DFT results

- a-In-Ga-O (cation ratio In:Ga = 1:5), In atom (bonded to 5 O; 3.21 Å from the defect) at an O vacancy with one H 2.2 Å away (charge -1; as H on metal; the missing O was bonded to 3 Ga; the metals nearest to the vacant site are Ga at 1.5 Å, Ga at 1.6 Å, Ga at 2.2 Å, In at 3.2 Å and Ga at 3.4 Å): r2SCAN meta-GGA (remark: not checked against measurements; a learned potential made the glass; metals trap two of the electrons, and in HSE06 such forms are almost never as stable as charge +1; without the cell's charged background, about 0.2 eV higher per unit of positive charge; with the core hole its sign may differ) initial-state In 1s binding-energy shift (relative to its element's mean in the defect-free film) 0.20 eV, initial-state In 1s binding-energy shift (relative to the same atom without the defect) -0.12 eV
- a-InGaZnO (In:Ga:Zn = 1:2:1), In atom (with a share of the trapped electrons; neighbours O at 2.20, 2.31, 2.38 and 2.39 Å; nearest metal Zn at 2.74 Å; 3.99 Å from the defect) at interstitial H (charge -1; as a hydroxyl; nearest metals Zn at 2.5 Å, Ga at 2.5 Å, Ga at 2.6 Å, Zn at 2.9 Å and Ga at 3.1 Å): r2SCAN meta-GGA (remark: not checked against measurements; a learned potential made the glass; it may ionize in a larger cell; metals trap two of the electrons, and in HSE06 such forms are almost never as stable as charge +1; includes a lasting rearrangement of the glass; without the cell's charged background, about 0.2 eV higher per unit of positive charge; with the core hole its sign may differ) initial-state In 1s binding-energy shift (relative to its element's mean in the defect-free film) 0.00 eV, initial-state In 1s binding-energy shift (relative to the same atom without the defect) -0.16 eV
- amorphous In-Ga-Zn oxide (In:Ga:Zn = 3:1:1), In atom (neighbours O at 2.15, 2.18, 2.21, 2.23, 2.24 and 2.29 Å; nearest metal Zn at 3.14 Å; 2.35 Å from the defect) at interstitial H (charge +1; as a hydroxyl; nearest metals In at 2.4 Å, Zn at 2.5 Å, Zn at 2.6 Å, In at 2.6 Å and In at 2.6 Å): r2SCAN meta-GGA (remark: not checked against measurements; a learned potential made the glass; without the cell's charged background, about 0.2 eV higher per unit of positive charge; with the core hole its sign may differ) initial-state In 1s binding-energy shift (relative to its element's mean in the defect-free film) 0.30 eV, initial-state In 1s binding-energy shift (relative to the same atom without the defect) 0.39 eV
- a-In-Ga-O (cation ratio In:Ga = 2:1), In atom (bonded to 6 O; 3.43 Å from the defect) at an O vacancy (charge +2; the missing O was bonded to 3 In; nearest metals In at 2.2 Å, In at 2.3 Å, In at 2.5 Å, In at 3.4 Å and In at 3.4 Å): r2SCAN meta-GGA (remark: not checked against measurements; a learned potential made the glass; without the cell's charged background, about 0.2 eV higher per unit of positive charge; with the core hole its sign may differ) initial-state In 1s binding-energy shift (relative to its element's mean in the defect-free film) 0.67 eV, initial-state In 1s binding-energy shift (relative to the same atom without the defect) 0.09 eV